First-principles data

| compound | space group | case | functional | remark | result |
|---|---|---|---|---|---|
| orthorhombic Mg1 Sr5 Zn2 | Fmmm | neutral Mg antisite on the Zn site (Mg(Zn)), simulation box of 32 atoms | HISS | - | density of states within about 0.4 eV of the Fermi level 0.904 states/eV per atom |
| tetragonal Ag1 Pd5 Y2 | I4/mmm | - | r²SCAN | - | density of states within about 0.4 eV of the Fermi level 0.167 states/eV per atom |
| monoclinic C6 Ti3 V2 Zr1 | C2/m | substitutional Pb impurity at the vanadium site (Pb(V)), 1-in-6 replacement | HISS | doubtful: the cell isn't fully relaxed | density of states within about 0.4 eV of the Fermi level 0.191 states/eV per atom |
| NbMn4In | F-43m | neutral Nb vacancy, 24-atom cell | HISS | - | density of states within about 0.4 eV of the Fermi level 0.165 states/eV per atom; spin polarisation near the Fermi level -18.94 %; net spin moment of the cell 61 μB; largest spin moment on one atom 4.246 μB |
| orthorhombic Ag6 Au5 Sn1 | Immm | - | r²SCAN | - | density of states within about 0.4 eV of the Fermi level 0.272 states/eV per atom |
| Zr5Sb3 | P63/mcm | neutral Zr interstitial, 32-atom cell | r2SCAN-L | - | density of states within about 0.4 eV of the Fermi level 0.740 states/eV per atom |
| rhombohedral Ag4 Ge1 Sb3 Te8 | R3̄m | substitutional Br impurity at the Te site (Br(Te)) (next to 3 Ag and 3 Sb), 1-in-16 replacement | HISS | - | density of states within about 0.4 eV of the Fermi level 0.180 states/eV per atom |
| S4 Se2 Ta1 W2 | - | substitutional Sb impurity at the Ta site (Sb(Ta)) in a sheet, 1-in-5 replacement | r²SCAN | - | density of states within about 0.4 eV of the Fermi level 0.227 states/eV per atom |
| hexagonal La1 P2 Pt2 Sr1 | P6₃/mmc | neutral O in an interstitial position (Oᵢ), simulation box of 36 atoms | MS0 | - | density of states within about 0.4 eV of the Fermi level 0.291 states/eV per atom |
| hexagonal Rh3 Ta1 | P6₃/mmc | - | GGA-PBEsol | - | density of states within about 0.4 eV of the Fermi level 0.587 states/eV per atom |
| rhombohedral Bi3 Ca1 Mg3 | R3̄ | neutral Ca antisite on the Mg site (Ca(Mg)), simulation box of 28 atoms | r²SCAN | - | density of states within about 0.4 eV of the Fermi level 0.500 states/eV per atom |
| orthorhombic Fe4 Pd2 Pt3 | Fmm2 | - | GGA-PBEsol | - | density of states within about 0.4 eV of the Fermi level 0.992 states/eV per atom; spin polarisation near the Fermi level -44.32 %; largest spin moment on one atom 2.917 μB |
| tetragonal Au1 Ga1 Mg2 Sr1 | I4mm | - | GGA-PBEsol | - | density of states within about 0.4 eV of the Fermi level 0.577 states/eV per atom |
| ErNi2P2 | I4/mmm | - | r²SCAN | - | density of states within about 0.4 eV of the Fermi level 0.734 states/eV per atom; spin polarisation near the Fermi level -56.50 %; largest spin moment on one atom 2.775 μB |
| monoclinic Cu1 In1 | C2/m | substitutional Ge impurity at the In site (Ge(In)) (next to 6 Cu and 6 In), 1-in-15 replacement | r²SCAN | - | density of states within about 0.4 eV of the Fermi level 0.246 states/eV per atom |
| Zr2VCo2Cu | C2/m | - | r²SCAN | - | density of states within about 0.4 eV of the Fermi level 1.005 states/eV per atom; shear modulus (Hill average) 71.14 GPa; Young's modulus (Hill average) 187.4 GPa; energy of mixing from Zr2VCo3 and Zr2VCu3 in the R-3m structure 38.11 meV/atom; Poisson's ratio (Hill average) 0.317; longitudinal speed of sound in a polycrystal 5.790 km/s |
| orthorhombic Al3 Co1 Ni4 | Cmmm | - | GGA-PBEsol | - | density of states within about 0.4 eV of the Fermi level 0.705 states/eV per atom |
| rhombohedral Al1 Pt6 Zn8 | R3̄ | neutral H in an interstitial position (Hᵢ), simulation box of 30 atoms | GGA-PBEsol | - | density of states within about 0.4 eV of the Fermi level 0.368 states/eV per atom |
| triclinic Ga3 In4 Se1 Te6 | P1̄ | neutral Te-site vacancy (V(Te)) (next to 2 Ga and 4 In), simulation box of 28 atoms | BEEF-vdW | - | density of states within about 0.4 eV of the Fermi level 0.369 states/eV per atom |
| tetragonal B3 P1 Ta8 | P422 | - | SCAN+rVV10 | - | density of states within about 0.4 eV of the Fermi level 0.410 states/eV per atom |
| D024 TiPd₃ | - | substitutional Mg impurity at the Ti site (Mg(Ti)) (site 2 of 2), 1-in-12 replacement | HSEsol | - | density of states within about 0.4 eV of the Fermi level 0.129 states/eV per atom |
| D022 NbPd3 | I4/mmm | Li substituting for Pd (site 1 of 2), 16.7% Li | DFT-LDA | - | density of states within about 0.4 eV of the Fermi level 0.595 states/eV per atom |
| GdFeO3-type lanthanum titanium trioxide | - | substitutional F impurity at the O site (F(O)) (5-fold site), 4.17% F doping | GGA-PBEsol | - | density of states within about 0.4 eV of the Fermi level 0.486 states/eV per atom |
| trigonal Ag1 Cu6 Pd11 Y18 | P31m | - | r2SCAN+SOC | - | density of states within about 0.4 eV of the Fermi level 0.629 states/eV per atom |